When MnFe2Co3 (P4/mmm) is calculated with LDA (VWN), the average DOS within approximately ±0.2 eV of the Fermi level is 0.692 states/eV per atom, the spin polarization near the Fermi level is 6.18 % and the maximum site-projected spin moment is 2.841 Bohr magnetons.
We ran evGW0@r2SCAN on monoclinic CaClI (C2/m, #12) (uniaxial strain ε = -3% along [001]) and found that its theoretical E_gap is 7.09 eV.
We ran HSE06 on cubic NbTa2Mo (F-43m, #216) and found that its B0 is 218 GPa.
When rhombohedral BaIr2Cu (R3m, #160) is calculated with r2SCAN, the softest optical mode frequency at q = 0 (negative if unstable) is 48.61 cm⁻¹.
When cubic Mo3Pd (Pm-3n, #223) (lattice parameters set to Nb3Pd values) is calculated with r2SCAN, the average DOS within approximately ±0.2 eV of the Fermi level is 1.167 states/eV per atom.
When orthorhombic Pb3ZnSe4 (Amm2, #38) is calculated with WC, the formation energy per atom is -0.51 eV per atom.
We ran PBEsol on monoclinic Fe3Co2Pd (P2/m, #10) (remark: doubtful) and found that its cell length a is 3.861 Å, its b lattice parameter is 3.195 Å and its lattice parameter c is 6.048 Å.
We ran HSE06 on tetragonal Na2PbGeS4 (I-42m, #121) and found that its theoretical E_gap is 3.15 eV.